DFT results

When Cu_2 on α-cristobalite SiO2(101) with 4.9 Cl/nm² (lowest-energy structure found, unreacted with the surface) is calculated with rev-vdW-DF2 (remark: the same calculation in r2SCAN+rVV10 missed its lab check), the Eb/n relative to isolated adatoms (positive = attractive) is 1.26 eV, the reaction energy for cluster(N) → cluster(N−1) + isolated adatom, all adsorbed is 2.52 eV, the energy per atom relative to the bulk metal is 2.15 eV and the average binding energy per atom of the supported cluster, free-atom reference (positive = bound) is 1.45 eV.
When the Pd cluster of 3 atoms on the hydroxylated α-Al2O3(0001) surface, with 15.3 bridging OH per nm² (lowest-energy structure found, unreacted with the surface) is calculated with GGA-PBEsol (remark: the same calculation in r2SCAN+rVV10 missed its lab check), the Eb/n relative to isolated adatoms (positive = attractive) is 0.70 eV, the reaction energy for cluster(N) → cluster(N−1) + isolated adatom, all adsorbed is 1.81 eV, the energy per atom relative to the bulk metal is 2.42 eV and the average binding energy per atom of the supported cluster, free-atom reference (positive = bound) is 2.03 eV.
When Ti_5 on O-terminated TiN(111), O filling every site of the next N layer (lowest-energy structure found, unreacted with the surface) is calculated with r2SCAN+rVV10 (remark: this method missed its lab check; rests on an intact structure that is metastable against reacting with the surface; its magnetic state differs between methods; an idealized termination), the Eb/n relative to isolated adatoms (positive = attractive) is -0.77 eV, the reaction energy for cluster(N) → cluster(N−1) + isolated adatom, all adsorbed is -1.06 eV, the energy per atom relative to the bulk metal is 0.40 eV, the average binding energy per atom of the supported cluster, free-atom reference (positive = bound) is 4.48 eV and the fragmentation energy into adsorbed clusters of 3 and 2 atoms is -1.09 eV.
We ran rev-vdW-DF2 on Cu_5 cluster on monolayer MoS2 (lowest-energy structure found, unreacted with the surface) (remark: the same calculation in r2SCAN+rVV10 missed its lab check) and found that its Eb/n relative to isolated adatoms (positive = attractive) is 0.80 eV, its reaction energy for cluster(N) → cluster(N−1) + isolated adatom, all adsorbed is 1.17 eV, its energy per atom relative to the bulk metal is 1.40 eV, its average binding energy per atom of the supported cluster, free-atom reference (positive = bound) is 2.20 eV and its fragmentation energy into adsorbed clusters of 3 and 2 atoms is 1.59 eV.
When Mo2 cluster adsorbed on Si(111) with 1 ML H (H to top Si atom ratio of 1:1) (minimum-energy geometry found, adsorbate–surface reaction allowed) is calculated with GGA-PBEsol (remark: the same calculation in r2SCAN+rVV10 missed its lab check; it reacts with the surface, and a lower structure may well be missing), the Eb/n relative to isolated adatoms (positive = attractive) is 0.01 eV, the energy per atom relative to the bulk metal is 2.71 eV and the average binding energy per atom of the supported cluster, free-atom reference (positive = bound) is 4.41 eV.
When Ni2 cluster on Ru(0001) (lowest-energy structure found, unreacted with the surface) is calculated with r2SCAN+rVV10 (remark: this method missed its lab check), the Eb/n relative to isolated adatoms (positive = attractive) is 0.11 eV, the reaction energy for cluster(N) → cluster(N−1) + isolated adatom, all adsorbed is 0.23 eV, the energy per atom relative to the bulk metal is 0.69 eV and the average binding energy per atom of the supported cluster, free-atom reference (positive = bound) is 4.16 eV.
We ran r2SCAN+rVV10 on a cluster of 4 In atoms on the clean Ta termination of θ-TaN(0001) (lowest-energy structure found, unreacted with the surface) (remark: this method missed its lab check; a larger cell may hold a lower, longer shape; the program warned about an electronic state; the slab's magnetism may be an artefact) and found that its Eb/n relative to isolated adatoms (positive = attractive) is 0.25 eV, its reaction energy for cluster(N) → cluster(N−1) + isolated adatom, all adsorbed is 0.41 eV, its average binding energy per atom of the supported cluster, free-atom reference (positive = bound) is 3.73 eV and its fragmentation energy into adsorbed clusters of 2 and 2 atoms is 0.76 eV.